zirconium titanium tin selenide ZrTi2SnSe8 [#10], 2D sheet, 1L | HSE06+D3(BJ) | calculated minimum direct band gap 0.835 eV
ZrTeS4 [#12], 2D sheet, 2-layer | rVV10 | valence band maximum below the vacuum level 6.18 eV
NbOBrI2 [#5], neutral vacant O site, 30-atom simulation cell | r2SCAN+D3(BJ)-ATM | calculated maximum bandgap in the neighbourhood of the Fermi energy 0.966 eV | calculated HOMO-LUMO energy gap ΔEHL 0.000 eV
indium copper bismuth antimonide In4Cu4Bi3Sb [#215] | r2SCAN (remark: doubtful) | electronic density of states near the Fermi level (within about 0.4 eV) 0.489 states/eV per atom